Simulation summary

We ran ωB97X-D3(BJ) on gaseous SeCl(OSiMe3)⁻ (doublet, anion of: chloro(trimethylsiloxo)selenium) and found that its Hirshfeld charge q(Se) is -0.02 e, its Hirshfeld charge q(Cl) is -0.56 e, its trimethylsiloxo ligand Hirshfeld charge is -0.41 e, its net Hirshfeld spin population at the Se site is 0.75, its net Hirshfeld spin population at the Cl site is 0.11 and its Hirshfeld spin population of the OSiMe3 ligand is 0.13.